Calculated properties

Task: estimate the SOGGA result for Au7In6Sb2 (space group P-3m1, no. 164) (remark: doubtful: it includes the strain energy of another functional's geometry).
Answer: E_f -0.09 eV atom⁻¹

Q: What does HSE06 give for In7P4As3 (space group Cm, no. 8)?
A: The E_f is -0.34 eV atom⁻¹.

Q: What does HSE06 give for Mg3PdAl3Sn2 (space group P-62m, no. 189)?
A: The E_f is -0.33 eV atom⁻¹.

Q: What does PET-OMat-S (machine-learned potential) give for CoPtNiSi3 (space group R3m, no. 160)?
A: The E_f is -0.36 eV atom⁻¹.

Q: What does PET-OMat-S (machine-learned potential) give for ZrMnGe (space group I4/mmm)?
A: The E_f is -0.60 eV atom⁻¹.

Task: estimate the r2SCAN+rVV10 result for Hf3Zr2S5Se5 (space group Cm, no. 8) (remark: doubtful: it includes the strain energy of another functional's geometry).
Answer: E_f -1.72 eV atom⁻¹

Task: estimate the r2SCAN result for BaMg6Ag2 (space group P4/mmm).
Answer: E_f -0.12 eV atom⁻¹

Task: estimate the PET-OMat-S+D3(BJ) (machine-learned potential) result for a freestanding sheet of RhTeBr (space group P3m1, no. 156) (1L).
Answer: E_f -0.44 eV atom⁻¹

Q: What does r2SCAN give for LuScInF7 (space group Immm)?
A: The E_f is -3.81 eV atom⁻¹.

Q: What does PET-OMat-S (machine-learned potential) give for CoRh4PtNi2 (space group Cm, no. 8)?
A: The E_f is 0.03 eV atom⁻¹.

Q: What does SOGGA give for KNaTc2Cl12 (space group R-3m, no. 166) (remark: doubtful: it includes the strain energy of another functional's geometry)?
A: The E_f is -0.89 eV atom⁻¹.

Task: estimate the r2SCAN result for AuIn2Sn2Sb (space group R-3m, no. 166).
Answer: E_f 0.00 eV atom⁻¹

Q: What does PBEsol give for Co4Al5Si (space group C2/m, no. 12)?
A: The E_f is -0.50 eV atom⁻¹.

Q: What does LDA give for Mg2Zn2Se3Te (space group Cm, no. 8) (remark: doubtful: it includes the strain energy of another functional's geometry)?
A: The E_f is -0.83 eV atom⁻¹.

Task: estimate the SevenNet-0+D3(BJ) (machine-learned potential) result for Hf2SnSSe5 (space group Cm, no. 8).
Answer: E_f -1.09 eV atom⁻¹

Q: What does PBEsol+D3(BJ) give for Mg2SeTe (space group P3m1) (remark: doubtful: it includes the strain energy of another functional's geometry)?
A: The E_f is -0.94 eV atom⁻¹.